trigonal CsPbTlCl6 (P312) by DFT-PBEsol -> formation energy -1.21 eV/atom
tetragonal AuLi2PSe4 (I-42m) by optB88-vdW -> formation energy -0.48 eV/atom
rhombohedral LuAl3O6 (R3) by MACE-MPA-0 (machine-learned potential) -> formation energy -3.26 eV/atom
HfRu3B (Pm-3m) by mBEEF -> formation energy -0.53 eV/atom
monoclinic Sr2N2F (C2/c) by DFT-PBEsol -> formation energy -1.61 eV/atom
monoclinic ordered Mo0.5W0.5GeSi (C2/m) by DFT-PBEsol -> formation energy -0.30 eV/atom
tetragonal NbMoPt6Zn4 (I4/mmm) by DFT-r2SCAN -> formation energy -0.60 eV/atom
Y3AgAl3Si2 (P-62m) by DFT-r2SCAN -> formation energy -0.65 eV/atom